[DFT-PBEsol] ScNbSi2 (space group Pmn21): frequency of the lowest Γ-point optical mode (negative values denote imaginary frequencies) = 154.8 cm⁻¹
[PET-MAD-S 1.6 (machine-learned potential)] VMoSi2 (space group Pmmm): frequency of the lowest Γ-point optical mode (negative values denote imaginary frequencies) = -111.8 cm⁻¹
[DFT-PBEsol] GaS, sheet, -3% biaxial strain in its plane: frequency of the lowest Γ-point optical mode (negative values denote imaginary frequencies) = 67.36 cm⁻¹
[DFT-PBEsol] pyrite-type HAlO2, Pa-3 starting geometry (remark: doubtful): frequency of the lowest Γ-point optical mode (negative values denote imaginary frequencies) = 164.8 cm⁻¹